Simulation summary

Nb-Ni compound NbNi5 (space group F-43m, cubic), at a pressure of 1.5 GPa by DFT-r2SCAN => D(E) averaged from about 0.2 eV below to about 0.2 eV above E_F 0.710 states/eV per atom